First-principles data

At the r²SCAN on PBEsol geometries level, random substitution of nickel by silver in orthorhombic NiSi [Pnma] (Ni-site fraction 6%, overall site fraction 3.1/100) shows an approximate percentage of the projected density of states at E$_{F}$ on Ni atoms of 77 %, an approximate percentage of the projected density of states at E$_{F}$ on Si atoms of 20 % and an approximate percentage of the projected density of states at E$_{F}$ on Ag atoms of 2 %.
At the r²SCAN on PBEsol geometries level, randomly placed Mo atoms on Ta sites in Ta [Im-3m] (3.0 per 100 lattice sites) shows an approximate percentage of the projected density of states at E$_{F}$ on Ta atoms of 98 % and an approximate percentage of the projected density of states at E$_{F}$ on Mo atoms of 2 %.
At the r²SCAN on PBEsol geometries level, randomly placed interstitial B atoms in CuAl2 [I4/mcm] (6.2 per 100 lattice sites) (remark: the interstitials may not be on their most stable site) shows an approximate percentage of the projected density of states at E$_{F}$ on Cu atoms of 52 %, an approximate percentage of the projected density of states at E$_{F}$ on Al atoms of 41 % and an approximate percentage of the projected density of states at E$_{F}$ on B atoms of 7 %.
According to r²SCAN on PBEsol geometries, randomly placed Ag atoms on Co sites in CoSi2 [Fm-3m] (5.8 per 100 lattice sites, or 17% of the Co sites) has an approximate percentage of the projected density of states at E$_{F}$ on Co atoms of 67 %, an approximate percentage of the projected density of states at E$_{F}$ on Si atoms of 26 % and an approximate percentage of the projected density of states at E$_{F}$ on Ag atoms of 7 %.
According to r²SCAN on PBEsol geometries, random substitution of iridium by fluorine in cubic Ir [Fm-3m] (defect-to-lattice-site ratio 12.0:100) (remark: the lattice partly rebuilt itself on relaxing) has an approximate percentage of the projected density of states at E$_{F}$ on Ir atoms of 98 % and an approximate percentage of the projected density of states at E$_{F}$ on F atoms of 2 %.
According to r²SCAN on PBEsol geometries, random substitution of molybdenum by tantalum in cubic Mo [Im-3m] (defect-to-lattice-site ratio 25.0:100) has an approximate percentage of the projected density of states at E$_{F}$ on Mo atoms of 74 % and an approximate percentage of the projected density of states at E$_{F}$ on Ta atoms of 26 %.
According to GGA-PBEsol, randomly located nitrogen interstitial defects (N_i) in cubic CoSi [P2$_{1}$3] (defect-to-lattice-site ratio 12.0:100, initial spin moments aligned parallel) (remark: not fully relaxed) has an approximate percentage of the projected density of states at E$_{F}$ on Co atoms of 91 %, an approximate percentage of the projected density of states at E$_{F}$ on Si atoms of 5 % and an approximate percentage of the projected density of states at E$_{F}$ on N atoms of 4 %.
According to r²SCAN on PBEsol geometries, random substitution of nickel by molybdenum in cubic NiAl [Pm-3m] (Ni-site fraction 6%, overall site fraction 2.8/100) has an approximate percentage of the projected density of states at E$_{F}$ on Ni atoms of 83 %, an approximate percentage of the projected density of states at E$_{F}$ on Al atoms of 8 % and an approximate percentage of the projected density of states at E$_{F}$ on Mo atoms of 9 %.